According to DFT (r2SCAN), the (110) surface of Heusler YAu2In [Fm-3m] (7.3 Å film) has a work function of 3.87 eV.
According to DFT (r2SCAN), Ga substituting for Zn in monoclinic Ca3Zn2As4 [C2/m, #12] (sublattice concentration 1/8) has a lattice constant a of 15.39 Å, a lattice constant b of 4.178 Å, a lattice constant c of 6.755 Å, a mean distance from the doped site to its 4 nearest neighbours of 2.525 Å and a change in volume per atom of 0.130 %.
At the DFT (LDA) level, rhombohedral ZnMn2SnO6 [R3, #146] shows a calculated widest gap near the Fermi level of 0.602 eV and a calculated gap between filled and empty levels of 0.185 eV.
At the N12 level, monoclinic AgAuB2O4 [C2, #5] shows a mean electronic relative permittivity of 3.559 and a long-wavelength refractive index (mean over directions) of 1.886.